- amorphous In-Ga-Zn-O (In:Ga:Zn = 5:1:6), O atom (bonded to 2 In and 1 Zn; 3.90 Å from the defect) at interstitial H (charge +1; as a hydroxyl; nearest metals Zn at 2.4 Å, Zn at 2.4 Å, In at 2.5 Å, Zn at 2.8 Å and In at 2.9 Å): LAK on r2SCAN geometries (remark: such values missed their lab check; a learned potential made the glass) quadrupole coupling C_Q of ¹⁷O 3.98 MHz
- fluorinated α-Al₂O₃(0001), θ(F) = 15.3 nm⁻², ligand transfer F* + BCl3 → Cl* + BFCl2, which hands Cl to a top Al atom (originally bonded to 3 O and 3 F; already with 1 Cl in place of as many F), periodic surface cell, 1.37 nm² in area: transition-state theory on r2SCAN+rVV10 (remark: this method missed its lab check on barriers; a surface atom is also pulled from its site; the products lie above the transition state) log10 of the rate constant of crossing the barrier in s⁻¹ (from the adsorbed state, 150 °C) -14.3, log10 of the rate constant of crossing the barrier in s⁻¹ (from the adsorbed state, 250 °C) -9.1, log10 of the rate constant of crossing the barrier in s⁻¹ (from the adsorbed state, 350 °C) -5.6
- m-HfO₂, Ti interstitial defect (Tiᵢ): DD-RSH-CAM (remark: a lower state may be missing; less sure for a partly filled d or f shell; a charge may not be stable; this method missed its lab check) transition level above valence band (+1/0) 5.85 eV, transition level below conduction band (+1/0) 0.93 eV, transition level above valence band (0/-1) 5.89 eV, transition level below conduction band (0/-1) 0.90 eV
- a-InZnO (In:Zn = 1:1), O atom (bonded to 1 In and 2 Zn; 3.14 Å from the defect) at an O vacancy (charge 0; the missing O was bonded to 1 In and 3 Zn; nearest metals In at 1.7 Å, Zn at 1.7 Å, Zn at 1.7 Å, Zn at 2.6 Å and Zn at 3.3 Å): HSE06 on r2SCAN geometries (remark: such values missed their lab check; a learned potential made the glass) quadrupole coupling C_Q of ¹⁷O 4.61 MHz
- gas-phase reaction ZrEt(OMe)3 → ZrH(OMe)3 + C2H4: transition-state theory on ωB97M(2)//PBE0-D3(BJ) (remark: not checked against measurements) log10 of the high-pressure rate constant in s⁻¹ (200 °C) -3.1, log10 of the high-pressure rate constant in s⁻¹ (300 °C) -0.4, log10 of the high-pressure rate constant in s⁻¹ (400 °C) 1.6
- Cu(111) (clean surface), reaction Hf(NMe2)4 → C8H23HfN4* + H* (by C-H scission; Hf(NMe2)4 = tetrakis(dimethylamido)hafnium) at a full inhibitor layer of pivalic acid (bound by tBuCOOH → C5H9O2* + ½ H2; 3.4 per nm²), 1.48 nm² surface unit cell, gas-phase pressure of 10 Pa: transition-state theory on rev-vdW-DF2//r2SCAN+rVV10 (remark: not checked against measurements; the inhibitors move aside, over an unknown barrier; with estimated vibrations) Arrhenius activation energy of the reaction from the adsorbed state (250 °C) 1.84 eV, log10 of the rate constant of the reaction from the adsorbed state in s⁻¹ (250 °C) -7.8, log10 of the reaction probability per collision (250 °C) -23.0
- HfO₂, tetragonal, S.G. P42/nmc, cation sites 3.12% Al and 3.12% V, stress-free, Hf₃₀AlVO₆₄ SQS supercell, one configuration: DFT-LDA (remark: the same calculation in r2SCAN+rVV10 missed its lab check; the tetragonal cell is distorted, and is tetragonal only on average) mean static permittivity (at fixed strain) 38.9, lowest principal static permittivity (at fixed strain) 20.7, middle principal static permittivity (at fixed strain) 45.9, highest principal static permittivity (at fixed strain) 50.1
- initially bare Ge(100), with buckled dimers (p(2×2)), after adsorbing 6.3 HBr per nm², 1.28 nm² cell: HSE06//r2SCAN+rVV10 (remark: a rebuilt layer, which a real surface needn't reach; r2SCAN+rVV10 missed its lab check on level shifts) shift of the vacuum level from the unmodified surface (against the potential deep in the slab) 1.02 eV
- sinoite (N₂OSi₂), missing N atom next to a B-on-Si substitution (V_N–B_Si), charge -1, spin 1/2, about C1 symmetry, nucleus: O with 2 Si at 1.61 to 1.65 Å, 4.71 Å from the atom with the most spin: r2SCAN on HSE06 geometries (remark: this charge is never the stable one; in a test radical the isotropic part was over 25% off the all-electron value) isotropic ¹⁷O hyperfine coupling a -40.5 MHz, axial ¹⁷O hyperfine coupling b (A∥ = a + 2b) -5.26 MHz
- oxidative addition reaction Ir(acac)(g) + HCl(g) → IrH(acac)Cl(g), acac: acetylacetonate: ωB97X-D3(BJ) Cl-H distance (broken bond, in the product) 2.69 Å, Cl-H Mayer bond order (broken bond, in the product) 0.00, Ir-Cl distance (new bond in the product) 2.23 Å, Ir-Cl Mayer bond order (new bond in the product) 0.99, Ir-H distance (new bond in the product) 1.54 Å, Ir-H Mayer bond order (new bond in the product) 0.96
- gaseous CH2C: ωB97M-V//ωB97X-D3(BJ) (remark: not checked against measurements) adiabatic ionization energy 11.21 eV
- solid Zr(C14H14)Cl2 (C14H14 has SMILES c1c[cH-]c(C2CCC2c2ccc[cH-]2)c1), P21/c molecular crystal with 4 formula units in the primitive unit cell: r2SCAN+rVV10//rev-vdW-DF2 (remark: the same calculation in rev-vdW-DF2 missed its lab check on differences between like compounds) static sublimation energy (no vibrations) 130.9 kJ/mol, sublimation enthalpy at 298 K (estimated as the static energy minus 2RT) 126.0 kJ/mol
- dimerized Si(100) (2×1) with a single F chemisorbed on every dimer atom, one impact of a neutral 15 eV Ar atom, incident along the normal, aimed at a point 0.1 Å from the highest atom, which is F, on a line that passes 0.11 Å from F 1.5 Å above the top and 0.60 Å from Si at the top, slab at 0 K, at the moment of the greatest force on the projectile: r2SCAN molecular dynamics (remark: one trajectory, not a mean) force on the projectile 21.0 eV/Å, distance from the projectile to the nearest F atom 1.66 Å, depth of the projectile (below the host's highest atom, negative above it) -2.96 Å
- baddeleyite (O₂Zr), Ti-on-Zr substitution (Ti_Zr), charge-state-specific ground-state geometry: r2SCAN meta-GGA (remark: one charge would lose its carrier to a band; not checked against measurements) transition level above valence band (-1/-2) 4.24 eV, pressure coefficient of the transition level's height above the valence band (-1/-2) 29 meV/GPa, pressure coefficient of the transition level's depth below the conduction band (-1/-2) -28 meV/GPa
- ZrSiO4 (space group I41/amd), Sc on Zr's site: r2SCAN with HSE06 band edges + a polaron self-interaction correction (remark: a charge may not be stable; this method missed its lab check on levels) zero phonon line (electron capture at charge 0) 5.56 eV, relaxation energy (electron capture at charge 0) 1.06 eV, mean phonon energy (electron capture at charge 0) 76 meV, lower bound on the Huang Rhys factor (electron capture at charge 0) 14.0, classical barrier to nonradiative capture (electron capture at charge 0) 4.76 eV, emission width at 300 K (electron capture at charge 0) 0.71 eV
- alpha-quartz GeO₂, B-on-Ge substitution (B_Ge), charge 0, spin 1/2, about C1 symmetry, nucleus: O with 2 Ge at 1.74 to 1.75 Å, 2.89 Å from the atom with the most spin: HSE06 hybrid DFT isotropic ¹⁷O hyperfine coupling a -5.89 MHz, axial ¹⁷O hyperfine coupling b (A∥ = a + 2b) -2.09 MHz, quadrupole coupling eQVzz/h of ¹⁷O -7.56 MHz, field-gradient asymmetry η 0.59, net spin on the atom (in its Voronoi cell) 0.010 electrons, net s spin on the atom (in its PAW sphere) 0.001 electrons